- amorphous Ga-Zn oxide (Ga:Zn = 5:1), Ga atom (neighbours O at 1.92, 1.94, 2.01 and 2.11 Å; H at 1.71 Å; nearest metal Ga at 2.85 Å; 1.71 Å from the defect) at interstitial H (charge -1; as H on metal; nearest metals Ga at 1.7 Å, Zn at 1.7 Å, Ga at 3.0 Å, Ga at 3.1 Å and Ga at 3.2 Å): HSE06 ΔSCF on r²SCAN geometries (remark: not checked against measurements; a learned potential made the glass; usually not the lowest form at this charge; includes a lasting rearrangement of the glass; without the cell's charged background, about 0.2 eV higher per unit of positive charge) Ga 2p binding energy relative to the average for gallium in the defect-free film 0.25 eV
- non-crystalline In-Ga oxide of metal composition In:Ga = 1:5, Ga atom (with a share of the trapped electrons; neighbours O at 1.88, 1.91 and 1.93 Å; nearest metal In at 2.66 Å; 1.38 Å from the defect) at an O vacancy (charge 0; the missing O was bonded to 1 In and 2 Ga; nearest metals Ga at 1.4 Å, In at 2.0 Å, Ga at 2.7 Å, Ga at 2.9 Å and Ga at 3.3 Å): r²SCAN ΔSCF (remark: not checked against measurements; a learned potential made the glass) Ga 2p binding energy relative to the average for gallium in the defect-free film -0.50 eV
- amorphous Ga2O3, Ga atom (with a share of the trapped electrons; neighbours O at 1.94, 1.97, 2.01 and 2.04 Å; nearest metal Ga at 2.52 Å; 1.43 Å from the defect) at an O vacancy (charge 0; the missing O was bonded to 3 Ga; nearest metals Ga at 1.4 Å, Ga at 1.7 Å, Ga at 2.3 Å, Ga at 3.3 Å and Ga at 3.4 Å): LAK ΔSCF on r²SCAN geometries (remark: not checked against measurements; a learned potential made the glass; includes a lasting rearrangement of the glass) Ga 2p binding energy relative to the average for gallium in the defect-free film -0.84 eV
- non-crystalline In-Ga oxide of metal composition In:Ga = 1:2, metal with a share of the trapped electrons at an O vacancy holding one H (charge -1; with two electrons trapped on metals): LAK ΔSCF on r²SCAN geometries (remark: not checked against measurements; a learned potential made the glass; without the cell's charged background, about 0.2 eV higher per unit of positive charge; some sites aren't minima in HSE06; some sites include a lasting rearrangement of the glass; most sites are probably less stable than at charge +1) Ga 2p binding energy minus its mean value in the defect-free film (averaged over 17 Ga sites) -0.55 eV, Ga 2p binding energy minus its mean value in the defect-free film (minimum over 17 Ga sites) -0.96 eV, Ga 2p chemical shift with respect to the average Ga 2p binding energy in the defect-free film, highest of 17 sites where that atom is gallium -0.09 eV
- non-crystalline Ga-Zn oxide of metal composition Ga:Zn = 2:1, Ga atom (with a share of the trapped electrons; neighbours O at 1.87, 1.91 and 1.91 Å; nearest metal Ga at 2.52 Å; 2.47 Å from the defect) at interstitial H (charge -1; as a hydroxyl; nearest metals Zn at 2.3 Å, Ga at 2.5 Å, Ga at 3.1 Å, Zn at 3.4 Å and Ga at 3.4 Å): LAK ΔSCF on r²SCAN geometries (remark: not checked against measurements; a learned potential made the glass; metals trap two of the electrons; without the cell's charged background, about 0.2 eV higher per unit of positive charge) Ga 2p binding energy relative to the average for gallium in the defect-free film -0.64 eV
- a-InGaZnO (In:Ga:Zn = 2:3:1), Ga atom (with a share of the trapped electrons; neighbours O at 1.87, 1.88 and 1.95 Å; nearest metal In at 2.68 Å; 1.64 Å from the defect) at an O vacancy (charge 0; the missing O was bonded to 1 In and 2 Ga; nearest metals Ga at 1.6 Å, In at 1.7 Å, Ga at 2.2 Å, Zn at 2.9 Å and In at 3.1 Å): HSE06 ΔSCF on r²SCAN geometries (remark: not checked against measurements; a learned potential made the glass) Ga 2p binding energy relative to the average for gallium in the defect-free film -0.42 eV
- wurtzite GaN (space group P63mc), P on N's site next to a vacancy of Ga, charge -3, atom: Ga with 3 N at 1.97 to 1.98 Å and 1 P at 2.23 Å, 2.2 Å from the defect: PBEsol ΔSCF on r²SCAN geometries (remark: such values missed their lab check, which had only other elements) E_B(Ga 2p) − E_B(Ga 2p, perfect crystal) -1.43 eV
- non-crystalline Ga-Zn oxide of metal composition Ga:Zn = 1:1, nearest metal to an H on metal at an O vacancy holding one H (charge +1): LAK ΔSCF on r²SCAN geometries (remark: not checked against measurements; a learned potential made the glass; without the cell's charged background, about 0.2 eV higher per unit of positive charge) Ga 2p binding energy minus its mean value in the defect-free film (averaged over 14 Ga sites) 0.24 eV, Ga 2p binding energy minus its mean value in the defect-free film (minimum over 14 Ga sites) -0.18 eV, Ga 2p chemical shift with respect to the average Ga 2p binding energy in the defect-free film, highest of 14 sites where that atom is gallium 0.56 eV